At the DFT (r2SCAN) level, Cd8SeTe7 (Pmm2) shows an enthalpy of formation of -0.58 eV/atom.
At the DFT (PBEsol) level, Zn4Li6Sr (P-6m2) shows an enthalpy of formation of -0.08 eV/atom.
At the DFT (PBEsol) level, Co3Pt (P-6m2) shows a density of states within about 0.2 eV of the Fermi energy of 0.924 states/eV per atom, an average vF of 3.342 10⁵ m/s, a spin polarization near the Fermi level of -63.15 %, a maximum spin magnetic moment on a single atom of 1.726 Bohr magnetons and an orbital moment of the most magnetic element of 0.085 Bohr magnetons.
According to vdW-DF2, trigonal Se (P3121) (+3% uniaxial strain along [11-20]) has a ΔE vs. the undeformed cell of 0.870 meV atom⁻¹ and a uniaxial stress (tension positive) of 0.315 GPa.
According to DFT (LDA), Ti2ZrCo3 (P4/mmm) has an atomic volume of 13.1 Å3/atom.
According to r2SCAN+rVV10, Si2CN4 (Aea2) (+1% uniaxial strain along [010], other dimensions held) (remark: doubtful) has a harmonic mean of the directional hole effective masses of 2.241 mₑ.
At the DFT (PBEsol) level, Ga5CoDy (P4/mmm) shows a density of states within about 0.2 eV of the Fermi energy of 0.964 states/eV per atom, a spin polarization near the Fermi level of -70.01 % and a maximum spin magnetic moment on a single atom of 4.636 Bohr magnetons.
At the PET-OMAD-S (machine-learned potential) level, NaLa2TaO6 (P21/c) (-1.5% biaxial strain in the (001) plane) shows a ΔE vs. the undeformed cell of 3.519 meV atom⁻¹ and a mean biaxial stress (tension positive) of -2.809 GPa.
At the SG4 level, C2H6Cl5SeTa (Cmc21) shows a calculated band gap of 2.28 eV.
At the HSEsol+SOC level, Mo2Ta3Nb4 (P-3m1) (at 6 GPa) shows a calculated band gap of 0.00 eV.
At the HISS level, AlNi12P3 (P4/mmm) (-0.8% biaxial strain in the (100) plane) shows a density of states within about 0.4 eV of the Fermi energy of 0.346 states/eV per atom, a ΔE vs. the undeformed cell of 1.428 meV atom⁻¹ and a mean biaxial stress (tension positive) of -2.791 GPa.
According to DD-r2SCANH, tribarium tungstate (Fm-3m) (at 15 GPa) has a calculated band gap of 4.71 eV.
According to SG4, Ga2Cr5C3 (R-3m) has an atomic volume of 10.3 Å3/atom.
At the DFT (PBEsol) level, AgMn2GaSe4 (I-42m) (on the lattice of AgZn2GaSe4) shows a density of states within about 0.2 eV of the Fermi energy of 0.105 states/eV per atom, a spin polarization near the Fermi level of -1.14 % and a maximum spin magnetic moment on a single atom of 4.205 Bohr magnetons.
At the r2SCAN+D3(BJ) level, tin disulfide (R-3m) (at 3 GPa) shows a harmonic mean of the directional hole effective masses of 0.623 mₑ.
According to PBEsol+D3, BeSe2 (Pa-3) (at 2 GPa) has an atomic volume of 16.1 Å3/atom.